Q: What does r²SCAN give for WNi6Al [P4/mmm]?
A: The reflectance at a wavelength of 450 nm is 63 %, the reflectance at a wavelength of 550 nm is 61 %, the reflectance at a wavelength of 633 nm is 67 % and the reflectance at a wavelength of 650 nm is 67 %.